Calculated properties

Compound; Space group; Case; Method; Remark; Result
Sc/P co-substituted rutile TiO2 (1 Sc and 1 P per 16 f.u., each replacing one Ti); -; lowest-energy configuration found, relaxed at zero stress, space group Cm, ideal rutile axes a ≤ b, single domain, clamped, 0 K; PBEsol; "the same calculation in r2SCAN+rVV10 missed its lab check; functionals disagree on whether it's polar; seems to include a switch that may be irreversible; the cell is polar, so this may be a frozen ferroelectric's response; undoped rutile TiO2 comes out much too soft"; "c-axis relative permittivity between −1 and +1 MV/cm 296; field-induced polarisation along c at 1 MV/cm, stiffer sense 18.57 μC/cm²; volumetric energy density stored at a c-axis bias of 1 MV/cm of the stiffer polarity 7.74 J/cm³; induced dipole moment per unit volume at 1 MV/cm along +c or −c, whichever is dielectrically softer 33.62 μC/cm²; capacitive energy density at a c-axis field of 1 MV/cm (dielectrically softer polarity) 7.85 J/cm³"
(NH2 + H)/Si(100)-(2×1) (one pair per dimer, all NH2 on one side of the row); -; "surface N atom (bonded to 2 H and Si, and to Ga of the adsorbate; donating an H bond to N; 0.1 Å below the adsorbate-free surface's top heavy atom) beside intact adsorbed GaMe3, coverage = 0.85/nm2"; r2SCAN on r2SCAN+rVV10 geometries; -; "Bader charge on N in the ground state -1.63 e; Bader charge of N with the core hole (hole charge included) -1.42 e"
α-quartz germanium(IV) oxide; -; F interstitial migration, path: the lowest for long-range travel along one line, charge +1; HSE06; not checked against measurements; migration energy barrier 1.45 eV
bare Ir(111); -; ordered monolayer of the thiol C6H6S (R-SH → RS* + ½ H2, R = phenyl), 3.93 molecules per nm², 2 per cell; BEEF-vdW on rev-vdW-DF2 geometries; not checked against measurements; work function of the bare surface 5.73 eV
theta-aluminum(III) oxide; -; nearest-neighbor Hf_Al–Si_Al pair, charge +1, spin 1/2, on the Al site with 4 O at a mean 1.77 Å and the Al site with 6 O at a mean 1.93 Å, about Cs symmetry, nucleus: Hf with 6 O at 2.03 to 2.25 Å, part of the defect and with the most spin; r2SCAN on HSE06 geometries; this charge is never the stable one; net unpaired spin inside the atomic Voronoi polyhedron 0.418 electrons
amorphous phase of In-Ga-Zn-O with 1:1:4 cation stoichiometry; -; "In atom (with a share of the trapped electrons; neighbours O at 2.08, 2.09 and 2.12 Å; nearest metal In at 2.77 Å; 3.54 Å from the defect) at interstitial H (charge -1; as a hydroxyl; nearest metals Zn at 2.5 Å, Zn at 2.5 Å, In at 2.7 Å, Zn at 2.7 Å and Zn at 2.8 Å)"; HSE06 on r2SCAN geometries; "such values missed their lab check, which had only other elements; a learned potential made the glass; metals trap two of the electrons, and in HSE06 such forms are almost never as stable as charge +1; includes a lasting rearrangement of the glass"; "¹¹⁵In nuclear quadrupole coupling constant (C_Q) -212 MHz; EFG asymmetry parameter η 0.68"
adsorbate-free InP(110); -; "reaction AsH2C(CH3)3(g) → AsHC(CH3)3* + H* (dissociative adsorption; AsHC(CH3)3 goes to the In atom and H to the P atom) at two top atoms that face each other across a trough (bare In and bare P), periodic cell with a 1.47 nm² cross section"; r2SCAN+rVV10; -; "saddle-point distance R(As···In) of the bond formed in the reaction 2.68 Å; saddle-point distance R(H···P) of the bond formed in the reaction 1.64 Å; saddle-point distance R(As···H) of the bond broken in the reaction 1.92 Å; lower bound on the imaginary frequency of the transition state 455 cm⁻¹"
solid K4(OSiMe3)4; -; crystalline molecular solid, F-43c symmetry, primitive-cell Z = 2; rev-vdW-DF2; -; "mean K-O bond length 2.622 Å; mean K···K distance of bridged pairs 3.752 Å; shortest H···H contact between neighboring molecules 2.36 Å; closest approach of carbon and hydrogen atoms in different molecules 3.10 Å; closest approach of silicon and hydrogen atoms in different molecules 3.80 Å; closest approach of potassium and carbon atoms in different molecules 3.59 Å"
Al(CH2CHCH2)Cl(a) → AlCl(a) + CH2CHCH2(a) at the Al-terminated NiAl(100) surface; -; -; harmonic transition-state theory on r2SCAN+rVV10//rev-vdW-DF2; "the same calculation in rev-vdW-DF2 missed its lab check on barriers; the saddle has no imaginary mode on a rigid slab; the barrier may be too low, as DFT didn't follow the whole path"; "log10 kf(200 °C) in s⁻¹ 9.6; log10 kf(300 °C) in s⁻¹ 10.1; log10 kf(400 °C) in s⁻¹ 10.4; base-10 logarithm of the per-site reverse rate constant in s⁻¹ at 300 °C and unit coverages 3.9"
isolated Sb adatom at the B-type step (triangular microfacet) on Hf(0001); -; -; transition-state theory on PBEsol; "the same calculation in r2SCAN+rVV10 missed its lab check on barriers; the prefactor is assumed, and may be tenfold off"; step-down rate per path via exchange with a step-edge atom at 25 °C 5.4e+10 s⁻¹
pseudomorphic Al0.25Ga0.75As/GaAs(001); -; "Al atom (bonded to 1 Ga at 2.41 Å and 3 As at 2.46 Å; bonded to the added Ga; 3.5 Å into the Al0.25Ga0.75As from the interface) at Ga on As's site (charge -1; spin moment 1 μB; 4.9 Å into the Al0.25Ga0.75As from the interface) in a stack"; HSE06 ΔSCF; "atoms' shifts narrowly missed their lab check; one small model of the interface; the alloy is an ordered stand-in; the mean of any spin-split line; not converged with the cell's size; the frozen core made Al's shifts 12% off in test molecules"; Al 2p core-level shift relative to the same atom in the defect-free structure -1.07 eV
reaction Cu(hfac)(vtms)* → Cu(hfac)* + vtms* on Al-terminated θ-CuAl2(001) precovered with 1.6 hfac per nm²; -; 1.83 nm² cell, hfac: hexafluoroacetylacetonate, vtms: vinyltrimethylsilane, SiC5H12; optB88-vdW//rev-vdW-DF2; "the same calculation in rev-vdW-DF2 missed its lab check on clean surfaces' barriers; the surface itself rearranges; the layer rearranges into a higher form than its reference, and a lower one may exist; it binds differently on the clean surface; the clean surface's value is doubtful; further bonds break past the saddle"; transition-state energy relative to that on the clean surface, both referenced to the gas phase 0.59 eV
Aurivillius-phase strontium bismuth tantalum oxide; #36; Pt_Sr center; r2SCAN; -; "Pt–O nearest-neighbour bond length for charge +4 2.01 Å; off-center distance of the Pt dopant, charge state +4 0.98 Å; Pt–O nearest-neighbour bond length for charge +2 1.99 Å; off-center distance of the Pt dopant, charge state +2 0.82 Å; Pt–O nearest-neighbour bond length for charge 0 2.01 Å; off-center distance of the Pt dopant, charge state 0 1.82 Å"
Pca2_1 Hf0.5Zr0.5O2:Sr with 3.12% Sr on the cation sublattice and 1.56% compensating plus 3.12% uncompensated V_O on the O sublattice; -; no applied stress, one SQS realization with cell contents Zr16Hf15SrO61; r2SCAN; not checked against measurements; "BH 201 GPa; isotropic aggregate shear modulus, (GV + GR)/2 100 GPa"
indium gallium oxide (amorphous, 2 In per 1 Ga); -; O atom (neighbours In at 2.06 Å (which has 5 O), In at 2.15 Å (6 O), In at 2.28 Å (6 O), In at 2.42 Å (6 O)), pristine, quenched model 8, 1 eV broadening, energies calibrated against the measured ZnO peak; r2SCAN with half a core hole; "not checked against measurements; a learned potential made the glass"; "O K-edge XANES peak height (absolute cross section, peak 1 of 4) 1.61 Mb; oxygen K-edge photoabsorption cross section at peak 2 of 4 0.67 Mb; photoabsorption cross-section σ at the 3rd of 4 O K-edge peaks 0.72 Mb; σ_abs at the 4th of 4 O K-edge maxima 0.69 Mb"
loss of one O atom from adsorbed MoO2I2 to the Mo(110) surface, leaving MoOI2* and O*, at an aluminum precoverage of 14.3 atoms per nm²; -; simulation cell of 1.12 nm² in the surface plane; optB88-vdW//rev-vdW-DF2; "the same calculation in rev-vdW-DF2 missed its lab check on clean surfaces' barriers; it may split as it lands"; activation energy from the adsorbed reactant 0.57 eV